formula & system & theory & remark & result \\
\hline
TiN(001)/a-HfO$_2$/a-SiO$_2$/TiN(001) with 1.7 nm⁻² of excess O & Si atom (bonded to 3 O at 1.60 to 1.61 Å and 1 F at 1.63 Å; bonded to the added F; 3.6 Å into the amorphous SiO2 from the electrode's outer plane) at F on O's site (2.1 Å into the amorphous SiO2 from the electrode's outer plane) in a stack & r²SCAN ΔSCF & atoms' shifts narrowly missed their lab check; one small model of the interface; the oxide's binding energies are probably too high & Si 2p BE (vs. E$_F$, calibrated to one measured line) 104.32 eV \\
[Au(NH$_3$)(H$_2$O)]⁺(aq) & linearly coordinated, singlet spin state & B3LYP-D4/C-PCM with no outer waters & - & bond length r(O-H) at the H bearing the most positive charge 0.974 Å; ZPE 168.4 kJ/mol; coordination number of the Au center 2 \\
amorphous InGaZnO4 of low density (5.53 g/cm³) & O atom (bonded to 3 In; 3.87 Å from the defect) at an O vacancy (charge 0; the missing O was bonded to 2 Ga and 3 Zn; nearest metals Zn at 1.7 Å, Ga at 1.7 Å, Ga at 2.3 Å, Zn at 2.4 Å and Zn at 2.5 Å) & HSE06 on r²SCAN geometries & such values missed their lab check; a learned potential made the glass & ¹⁷O quadrupolar coupling constant C_Q 5.36 MHz \\
Ru(0001), with a quarter layer of O in hcp hollows (2×2) & surface Ru atom (bonded to 9 Ru, and to F of the adsorbate; 1.2 Å below the adsorbate-free surface's top heavy atom; one of 3 alike) beside reacted CF (split into CO (with O from the slab, on Ru) and F (on Ru)), coverage 0.99 per nm² & r²SCAN+rVV10 & other products may be lower & minimum bond distance r$_{min}$(Ru–Ru) 2.56 Å; d$_{max}$(Ru–Ru) 2.75 Å; Ru–F bond length to the adsorbate 2.28 Å \\